Computed values

## Co<sub>2</sub>Fe (space group #160), Mn<sub>Co</sub> center (16-fold site), 1 of 16 replaced
HSE06 results
DOS within ~0.4 eV of E<sub>F</sub>: 0.321 states/eV per atom
spin polarization P close to the Fermi level: -39.20 %
cell spin magnetic moment: 55.83 μB
largest local magnetic moment (spin contribution): 3.892 μB

## PbTe3 (space group P4/nmm)
r2SCAN results
DOS within ~0.4 eV of E<sub>F</sub>: 0.473 states/eV per atom

## Fe2P-type palladium silicide
SCAN results
DOS within ~0.4 eV of E<sub>F</sub>: 0.206 states/eV per atom

## AgCLa<sub>2</sub>Ru (space group #123), La<sub>i</sub><sup>0</sup> center, 30-atom supercell
vdW-DF-C09 results
DOS within ~0.4 eV of E<sub>F</sub>: 0.638 states/eV per atom

## BiCsN (space group #12), P<sub>N</sub> center, 1 of 8 replaced
LDA results
DOS within ~0.4 eV of E<sub>F</sub>: 0.564 states/eV per atom

## CGa<sub>2</sub>NSc<sub>4</sub> (space group #164)
vdW-DF2 results
DOS within ~0.4 eV of E<sub>F</sub>: 0.522 states/eV per atom

## epsilon-tricobalt nitride, H<sub>N</sub> center, 1 of 6 replaced
MS1 results
DOS within ~0.4 eV of E<sub>F</sub>: 0.500 states/eV per atom
spin polarization P close to the Fermi level: -22.73 %
cell spin magnetic moment: 23.94 μB
largest local magnetic moment (spin contribution): 1.598 μB

## BaBiCu (space group #187), V<sub>Bi</sub><sup>0</sup> center, 24-atom supercell
AM05 results
DOS within ~0.4 eV of E<sub>F</sub>: 0.505 states/eV per atom

## CGe<sub>6</sub>Si (space group #1), V<sub>Ge</sub><sup>0</sup> center (site 6 of 6), 32-atom supercell
HSE06 results
DOS within ~0.4 eV of E<sub>F</sub>: 0.177 states/eV per atom

## BiCd<sub>4</sub>CsP<sub>2</sub> (space group #12)
PBEsol results
DOS within ~0.4 eV of E<sub>F</sub>: 0.146 states/eV per atom

## AgCu<sub>7</sub> (space group #10), Cd<sub>Cu</sub> center (site 5 of 5), 1 of 28 replaced
PBEsol results
DOS within ~0.4 eV of E<sub>F</sub>: 0.299 states/eV per atom

## Mo<sub>4</sub>NbTa<sub>3</sub> (space group #123)
r²SCAN+SOC results
DOS within ~0.4 eV of E<sub>F</sub>: 0.698 states/eV per atom

## LaNNiSi (space group #129)
rMS-RPBEl results
DOS within ~0.4 eV of E<sub>F</sub>: 0.447 states/eV per atom

## S<sub>8</sub>TaV<sub>2</sub>W (space group #187)
rVV10 results
DOS within ~0.4 eV of E<sub>F</sub>: 0.391 states/eV per atom
spin polarization P close to the Fermi level: -25.46 %
largest local magnetic moment (spin contribution): 0.824 μB

## Ga<sub>4</sub>InP<sub>2</sub>Sb<sub>3</sub> (space group #160)
HISS results
DOS within ~0.4 eV of E<sub>F</sub>: 0.016 states/eV per atom

## Ge<sub>2</sub>MoZr<sub>2</sub> (space group #127), Hf<sub>Zr</sub> center, 1 of 12 replaced
PBEsol results
DOS within ~0.4 eV of E<sub>F</sub>: 0.382 states/eV per atom

## Co<sub>3</sub>FeSi<sub>4</sub>Y<sub>2</sub> (space group #115)
r2SCAN results
DOS within ~0.4 eV of E<sub>F</sub>: 0.516 states/eV per atom

## MoNi<sub>5</sub>Pt<sub>6</sub> (space group #65), Pt<sub>Ni</sub><sup>0</sup> center (site 3 of 3), 36-atom supercell
HSEsol results
DOS within ~0.4 eV of E<sub>F</sub>: 0.414 states/eV per atom
spin polarization P close to the Fermi level: -14.29 %
cell spin magnetic moment: 16.54 μB
largest local magnetic moment (spin contribution): 1.363 μB

## alpha-tin (space group #227), Ti<sub>Sn</sub> center, 1 of 32 replaced
PBEsol results
DOS within ~0.4 eV of E<sub>F</sub>: 0.252 states/eV per atom

## Sr2Ca6IrPd (space group Fm-3m), neutral Sr-on-Ca antisite, 40-atom cell
HSE06 results
DOS within ~0.4 eV of E<sub>F</sub>: 0.602 states/eV per atom

## N<sub>3</sub>Sc<sub>2</sub>Ti<sub>2</sub> (space group #2), O<sub>N</sub> center (next to 4 Sc and 2 Ti), 1 of 15 replaced
LDA results
DOS within ~0.4 eV of E<sub>F</sub>: 0.412 states/eV per atom

## AgAl<sub>10</sub>Cu<sub>2</sub>Pt<sub>3</sub> (space group #38)
r2SCAN results
DOS within ~0.4 eV of E<sub>F</sub>: 0.321 states/eV per atom

## Co<sub>4</sub>Nb<sub>3</sub>Si<sub>4</sub>Ta (space group #25)
HISS results
DOS within ~0.4 eV of E<sub>F</sub>: 0.235 states/eV per atom
spin polarization P close to the Fermi level: 22.34 %
largest local magnetic moment (spin contribution): 1.937 μB

## GeMoSi (space group #42)
r²SCAN+rVV10 results
DOS within ~0.4 eV of E<sub>F</sub>: 0.134 states/eV per atom